When CoFeHfB2 (I-4m2) is calculated with DFT (r2SCAN), the Fe-projected spin moment magnitude from a calculation with spin-orbit coupling is 2.23 μB, the Co-projected spin moment magnitude from a calculation with spin-orbit coupling is 1.03 μB and the spin contribution to the total magnetic moment with SOC is 3.19 μB per formula unit.
When C15H17ClCuN2O2 (P-1) is calculated with hybrid DFT (HSE06), the calculated E_g is 3.0 eV.
When GdTmAg2O4 (P-3m1) is calculated with DFT (r2SCAN), the m_h (∥ ab) is 2.0 mₑ and the m*_h,∥c is 8.4 mₑ.
We ran DFT (r2SCAN) on Ta2Gd2O7Cl2 (C2/m) and found that its electron band mass is 2.40 mₑ.
We ran r2SCAN+rVV10 on SnLaSb2 (P4/mmm) and found that its number of 5d electrons per lanthanum atom in filled states is 2.2, its number of 4f electrons per lanthanum atom in filled states is 0.3, its barycentre of the filled part of the La 4f band referenced to the Fermi energy is -1.17 eV, its number of 5s electrons per tin atom in filled states is 1.6, its barycentre of the filled part of the Sn 5s band referenced to the Fermi energy is -6.75 eV and its number of 5p electrons per tin atom in filled states is 2.3.
We ran r2SCAN+rVV10 on CuP2Se6 (C2/c) and found that its Cu 3d projected DOS at the Fermi level (states/eV per Cu atom) is 0.56, its P 3p projected DOS at the Fermi level (states/eV per P atom) is 0.035 and its Se 4p projected DOS at the Fermi level (states/eV per Se atom) is 0.51.
We ran DFT (r2SCAN) on LaRhIrGe2 (P4/nmm) and found that its spectral reflectance R(λ) at 450 nm is 42 %, its spectral reflectance R(λ) at 550 nm is 48 %, its spectral reflectance R(λ) at 633 nm is 51 % and its spectral reflectance R(λ) at 650 nm is 53 %.
We ran r2SCAN+rVV10 on BaZrS3 (barium zirconium sulfide) (P63/mmc) and found that its Zr–S nearest-neighbor distance is 2.55 Å and its Ba–S nearest-neighbor distance is 3.43 Å.